r²SCAN predicts that the (103) LaPt2Si2 surface (I4/mmm) has a work function Φ of 3.75 eV. r²SCAN predicts that the (110) Ir2SbSn surface (Pmc21) has a work function Φ of 4.67 eV. PBEsol gives the (112) surface of Zr2MoN2 (I4/mmm) a work function Φ of 3.13 eV. r2SCAN+rVV10 gives the (11-2) Ba4GaN4Zn surface (C2/m) a work function Φ of 1.94 eV. PBEsol predicts that the (10-10) Ge3Hf5Os surface (P63/mcm) has a work function Φ of 4.20 eV. r²SCAN gives the (131) B4NiSm surface (Cmmm) (non-spin-polarized) a work function Φ of 3.71 eV. r²SCAN gives the (10-11) MoSc2Tc3 surface (P63/mmc) a work function Φ of 3.37 eV. LDA predicts that the (001) TaTi2 surface (I4/mmm) has a work function Φ of 3.52 eV. PBEsol gives the (100) surface of TiMo2Ge (Fm-3m) a work function Φ of 3.96 eV. r²SCAN gives the (11-24) surface of ScHfB4 (P6/mmm) a work function Φ of 3.77 eV. r2SCAN+rVV10 predicts that the (114) Mo2Tc surface (I4/mmm) has a work function Φ of 4.17 eV. r²SCAN gives the (10-12) surface of Ti3SiC2 (P63/mmc) a work function Φ of 3.49 eV. Experiment gives Ti3SiC2 (P63/mmc) a work function of 5.07 eV. r²SCAN predicts that the (11-21) Ag2Au3Rb surface (P6/mmm) has a work function Φ of 3.52 eV. r²SCAN gives the (11-20) InNb8Sb surface (R-3m) a work function Φ of 4.11 eV. r²SCAN gives the (11-20) surface of TiWRe2 (R-3m) a work function Φ of 4.84 eV. r²SCAN predicts that the (0001) surface of Ti9Ge2N8 (P-3m1) has a work function Φ of 5.53 eV. r²SCAN gives the (0001) Mn2NOs surface (P-6m2) (non-spin-polarized) a work function Φ of 5.69 eV. r²SCAN predicts that the (123) Au5Tb3Zn6 surface (Immm) has a work function Φ of 3.86 eV. r²SCAN gives the (201) TcW surface (P42/mmc) a work function Φ of 4.50 eV. r²SCAN predicts that the (001) surface of Sc2SbO2 (I4/mmm) has a work function Φ of 5.69 eV. r2SCAN+rVV10 gives the (111) Bi3Ni4 surface (Cmcm) (non-spin-polarized) a work function Φ of 4.08 eV. r²SCAN gives the (311) NbRu3Ta2 surface (Pmma) a work function Φ of 4.49 eV. r²SCAN predicts that the (01-12) surface of BaSrCu2As2 (P-3m1) has a work function Φ of 2.94 eV. r²SCAN gives the (100) C3Sc4 surface (I-43d) a work function Φ of 2.52 eV. r²SCAN gives the (112) CoFeNi2 surface (P42/mmc) a work function Φ of 4.94 eV. PBEsol gives the (101) Si2Ta surface (I4/mmm) a work function Φ of 4.91 eV. Experimentally, Si2Ta (P6222) has a work function of 4.71 eV (298 K). r²SCAN predicts that the (0001) B2Sc2Se surface (R-3m) has a work function Φ of 5.25 eV. r²SCAN predicts that the (10-11) RuTc3Y2 surface (P63/mmc) has a work function Φ of 3.13 eV. r²SCAN gives the (311) surface of Li2MgAg (Fm-3m) a work function Φ of 3.07 eV. r2SCAN+rVV10 predicts that the (111) AgNaSe2 surface (C2/m) has a work function Φ of 4.86 eV. r²SCAN gives the (0001) GaLiZn surface (P63/mmc) a work function Φ of 3.23 eV. r²SCAN gives the (114) Ta3Tc surface (P4/mmm) a work function Φ of 3.81 eV.